Calculated properties

BaSrCa2S4 [Cmmm] by PET-OMAD-S+D3(BJ) (machine-learned potential) -> transverse sound velocity v_t of the polycrystalline aggregate 3.121 km s⁻¹, θ_D from the mean sound velocity 352.3 K
Cd2Hg2ZnS5 [Cm] by r2SCAN -> formation energy per atom -0.6 eV atom⁻¹